HSE06 gives Ca on Hf's site next to Nb on Hf's site in monoclinic HfO2 (space group P21/c) (charge -2, spin 1/2, about C1 symmetry, nucleus: Hf with 7 O at 2.04 to 2.24 Å, 3.59 Å from the atom with the most spin) (remark: hardly checked against measurements for such a metal; the isotropic part lacks core polarization) a principal component of A(¹⁷⁷Hf) with the smallest absolute value of 4.79 MHz, an intermediate-magnitude principal value of the ¹⁷⁷Hf hyperfine tensor of 5.16 MHz and a largest-magnitude principal value of the ¹⁷⁷Hf hyperfine tensor of 5.72 MHz.
HSE06 on r2SCAN geometries gives an O atom (bonded to 2 In and 2 Zn; 3.85 Å from the defect) at interstitial H (charge -1; as H on metal; nearest metals Zn at 1.8 Å, In at 1.9 Å, In at 2.3 Å, Zn at 2.8 Å and Zn at 3.2 Å) in indium zinc oxide (amorphous, 1 In per 2 Zn) (remark: such values missed their lab check; a learned potential made the glass; usually not the lowest form at this charge; includes a lasting rearrangement of the glass) a ¹⁷O C_Q of -2.60 MHz.
HISS predicts that Ta_Hf–H_i in HfZrO4 (space group Pc) (total spin moment of 0 μB in the +2 charge state and 1 μB in the +1 charge state) (remark: one charge is never the lowest (negative U); the pair isn't bound at some charges; such values missed their lab check) has a vertical emission energy for radiative electron capture at charge state +2 of 0.52 eV and a vertical photoionization energy for electron emission from charge state +1 of 2.57 eV.
PBEsol ΔSCF on r2SCAN+rVV10 geometries predicts that a C atom (in C4F3; bonded to F and C, and to N of the surface) of reacted hexafluorobutadiene (split into 3 × F (on Al) and C4F3 (on Al and N)) on bare AlN(10-10) (coverage 1.08 per nm²) (remark: its lab check passed, but had no case like this; other products may be lower; less sure, as electrons probably drifted into a level that the hole pulls down) has a C 1s BE (vs. E_vac of the adsorbate-free surface, one-point calibration to experiment) of 293.18 eV.